Task: estimate the DFT (r2SCAN) result for Sn on Zr's site in monoclinic ZrO2 (P21/c) (net spin 1 μB at charge -1 and 0 μB at charge -2) (remark: one charge is never the lowest (negative U); the host also self-traps holes; such values missed their lab check).
Answer: emission linewidth at 0 K for hole capture by the -2 charge state 0.55 eV

Task: estimate the DFT (r2SCAN) result for substitutional Cd (Cd(Si)) in elemental silicon-I (spin magnetic moments of 3 and 2 μB in charge states +1 and 0, respectively) (remark: the spin is unsure; one charge would lose its carrier to a band; such values missed their lab check).
Answer: emission FWHM at 0 K for electron capture in charge state +1 0.09 eV

Q: What does DFT (r2SCAN) give for Ti on Hf's site in HfZrO4 (Pc) (net spin 0 μB at charge 0 and 1 μB at charge -1) (remark: the host also self-traps holes; such values missed their lab check)?
A: The emission linewidth at 0 K for hole capture by the -1 charge state is 0.52 eV.

Q: What does DFT (r2SCAN) give for Ti on Si's site next to a vacancy of N in β-Si3N4 (P63/m) (on the N site with 3 Si neighbours at a mean 1.73 Å, net spin 0 μB at charge +3 and 1 μB at charge +2, in a metastable form at charge +2) (remark: it has rearranged away from the named sites; one charge is never the lowest (negative U); such values missed their lab check)?
A: The emission FWHM at 0 K for electron capture in charge state +3 is 0.49 eV.